When Mn2OsN in P-6m2 is calculated with OFR2, the V/N is 9.9 Å^3/atom.